r2SCAN predicts that NiAg6Al (P4/mmm) has an incompressibility of 116 GPa. PET-OMat-S (machine-learned potential) gives RhIn2 (Pnma) (remark: doubtful: it relaxed to a cell whose proportions differ from the given one's by over 8%) an isotropic shear modulus μ (Hill approximation) of 32.33 GPa, an E_VRH of 85.84 GPa, a structural energy difference relative to the Fm-3m form of -6.70 meV/atom, a νH of 0.328, a polycrystalline longitudinal elastic wave velocity vl of 3.708 km s⁻¹ and a polycrystalline transverse sound velocity of 1.877 km s⁻¹. HSE06 gives TaNi6As (P4/mmm) (remark: doubtful: it includes the strain energy of another functional's geometry) an E_form of -0.22 eV per atom. r2SCAN gives Ru3Ni3Ge2Si2 (Cm) ((010)-plane biaxial strain: +1%, cell clamped out of plane) an average nearest-neighbor distance of 2.368 Å, a shortest center-to-vertex distance in the Ru coordination polyhedron of 2.403 Å and a longest Ru–neighbour distance in the first coordination sphere of 3.283 Å. PBEsol gives K2OsO2F4 (C2/m) (remark: doubtful: two programs disagree under PBEsol) a volume per atom of 14.4 A^3/atom. PBEsol gives Hf2VB6 (P6/mmm) an E_form of -0.91 eV per atom. r2SCAN predicts that SnWO5 (C2) has a directional harmonic mean hole mass ⟨1/mh*⟩⁻¹ of 3.120 m_e. r2SCAN predicts that cubic Laves phase CaRh2 has a volume per atom of 17.7 A^3/atom. r2SCAN gives CdAg4As2 (R-3m) (same cell size and shape as MgAg4As2) a DOS within ~0.2 eV of EF of 0.165 states/eV per atom. SevenNet-l3i5 (machine-learned potential) predicts that Fe10SnGe (C2/m) (remark: without LO-TO splitting) has an ω_max(Γ) of 254 1/cm. HISS gives BNH2 (P43212) (1 GPa) a calculated bandgap energy of 6.74 eV. BEEF-vdW predicts that C2As2F12N2Te4 (P21/c) has a calculated minimum direct band gap of 1.550 eV. HSE06+D3 predicts that C4F6 (R-3m) (3 GPa) has an a-axis lattice constant of 7.213 Å, a lattice parameter c of 7.684 Å, a density of 2.332 g/cm³, an average nearest-neighbor distance of 1.309 Å, a shortest center-to-vertex distance in the C coordination polyhedron of 1.188 Å and a longest C–neighbour distance in the first coordination sphere of 1.450 Å. PBEsol gives ScAgHfSe4 (Imma) a volume per atom of 24.2 A^3/atom. PBEsol gives SrMg2Ir4Si4 (I-42m) (7.5 GPa) a DOS within ~0.4 eV of EF of 0.373 states/eV per atom. SG4 predicts that Mg2PbHg4Se7 (R3m) (1 GPa) has a volume per atom of 28.7 A^3/atom.